First-principles data

Sc4RuZnGa2 (space group R-3m, No. 166); PBEsol; elastic constant C33 215.2 GPa; elastic constant C44 39.57 GPa; Poisson's ratio (Hill average) 0.298; longitudinal speed of sound in a polycrystal 5.372 km/s; transverse speed of sound in a polycrystal 2.882 km/s; elastic Debye temperature 369.6 K
Mo2STe3 (space group Pmn21, No. 31), freestanding sheet, layer count 1; LDA (remark: doubtful); electron affinity 3.89 eV
Al3GaBi4S8 (space group P-1); r2SCAN (remark: doubtful); density of states within about 0.4 eV of the Fermi level 0.106 states/eV per atom
CuNb2O6, slab model of the (100) surface, film thickness ~11 Å, plane indexed on the ordered lattice, Se replacing the outermost O atoms; HISS; magnetic moment 0.03 μB per atom
double perovskite Sr2AlTaO6 (space group Fm-3m), Pd substituting for Ta, 1 in 4; PBEsol; substitution energy 10.91 eV
SrCoNi2 (space group R-3m), (11-20) surface, 4.0 Å film; LDA; density of states within about 0.2 eV of the Fermi level 1.719 states/eV per atom; spin polarisation near the Fermi level -75.04 %; largest spin moment on one atom 1.709 μB
Au; LDA; density of states within about 0.4 eV of the Fermi level 0.292 states/eV per atom
Cs2InCrI6 (space group Fm-3m, No. 225), neutral cesium vacancy (VCs), 40-atom supercell; LDA (remark: not the ground state; doubtful: the moment doesn't fit the electron count, so bands are partly filled on this k-mesh); net spin moment of the cell 12.72 μB; largest spin moment on one atom 3.408 μB
NbNi2Al (space group P4/mmm, No. 123); PBEsol+DMFT; largest lasting moment of a d shell in the paramagnet 0.131 μB; largest instantaneous moment of a d shell 1.740 μB; mass enhancement of the quasiparticles 1.247
GeSiO4 (space group Cmmm, No. 65); HSE06; lattice constant a 6.038 Å; lattice constant b 6.107 Å; lattice constant c 2.763 Å
Ag4CuIn (space group P4/mmm, No. 123); HISS; theoretical band gap 0.00 eV
WIrCo2, slab model of the (010) surface, film thickness ca. 9 Å, Miller–Bravais indices {10-10} in the hexagonal parent, Ni substitution at the outermost Ir positions; r2SCAN; density of states within about 0.2 eV of the Fermi level 0.661 states/eV per atom; spin polarisation near the Fermi level -0.35 %; largest spin moment on one atom 1.164 μB
HfAgZn, slab model of the (10-10) surface, film thickness ~13 Å, plane indexed on the ordered lattice, Cu replacing the outermost Ag atoms; optB88-vdW; theoretical band gap 0.00 eV
FeMnAl2 (space group P4/mmm, No. 123), substitutional zinc on the iron site (ZnFe), substitution level 1/8; MACE-MPA-0 (machine-learned potential); substitution energy 0.84 eV
Sr2LaRh (space group Cm), neutral Rh vacancy, 36-atom cell, from the pure elements; PET-OMAD-S (machine-learned potential); formation energy 0.87 eV
SnGeSeTe (space group Pm, No. 6), neutral tellurium vacancy (VTe), 32-atom host supercell, chemical potentials taken from the elemental phases; HSE06 (remark: doubtful: it includes the strain energy of another functional's geometry); formation energy 1.57 eV